DFT-PBEsol predicts that a neutral At vacancy (site 1 of 4) in CdAt3 (C2) (32-atom cell) has a total magnetization of the cell of 1 μ_B and a maximum spin magnetic moment on a single atom of 0.135 μ_B.
DFT-PBEsol gives Cd substituting for Y in γ-Y2Si2O7 (P21/c) (1 in 8) a total magnetization of the cell of 1 μ_B and a maximum spin magnetic moment on a single atom of 0.140 μ_B.
BLYP predicts that a neutral Hf vacancy in Hf2SnGeO8 (C2/m) (36-atom cell) has a total magnetization of the cell of 4 μ_B and a maximum spin magnetic moment on a single atom of 0.681 μ_B.
PBEsol+SOC gives Cl-site Se (Se_Cl) (next to 2 Cd) in monoclinic K2CdCl4 (C2/m) (1 in 16) a total magnetization of the cell of 0.973 μ_B, a maximum spin magnetic moment on a single atom of 0.469 μ_B and a highest atom-resolved orbital moment mL in absolute value of 0.033 μ_B.
WC predicts that Li-site Cd (Cd_Li) in trigonal lithium iodate (P3) (1 in 6) (remark: doubtful: the moment doesn't fit the electron count, so bands are partly filled on this k-mesh) has a total magnetization of the cell of 0.834 μ_B and a maximum spin magnetic moment on a single atom of 0.035 μ_B.
DFT-PBEsol predicts that B substituting for C in MgCN2 (I-42d) (1 in 8) has a total magnetization of the cell of 1 μ_B and a maximum spin magnetic moment on a single atom of 0.214 μ_B.
r2SCAN+rVV10 gives Cu-site Ni (Ni_Cu) in monoclinic Cu2CrGaO4 (C2/m) (1 in 8) a total magnetization of the cell of 1 μ_B and a maximum spin magnetic moment on a single atom of 2.552 μ_B.
vdW-DF2 gives a neutral Cd vacancy defect (Vac_Cd) (site 2 of 5) in monoclinic Cd5ZnS3Se3 (Cm) (24-atom cell) (remark: doubtful) a total magnetization of the cell of 0.348 μ_B and a maximum spin magnetic moment on a single atom of 0.077 μ_B.
r2SCAN+rVV10 gives Ti-site Mn (Mn_Ti) (14-fold site) in hexagonal Ti6CoGa2 (P-62m) (8.33% Mn) (remark: doubtful) a total magnetization of the cell of 0.202 μ_B.
DFT (LDA) gives a neutral In vacancy (site 5 of 6) in In3GaSe2S2 (P3m1) (48-atom cell) (remark: doubtful) a total magnetization of the cell of 0.326 μ_B and a maximum spin magnetic moment on a single atom of 0.042 μ_B.
DFT-r2SCAN gives O-site N (N_O) (site 2 of 3) in monoclinic La2WO6 (P21/c) (1 in 24) a total magnetization of the cell of 1 μ_B and a maximum spin magnetic moment on a single atom of 0.702 μ_B.
optPBE-vdW gives the neutral Xe interstitial (Xe_i) in monoclinic Li2Cu2TeO6 (C2/m) (33-atom cell) a total magnetization of the cell of 0.000 μ_B and a maximum spin magnetic moment on a single atom of 0.532 μ_B.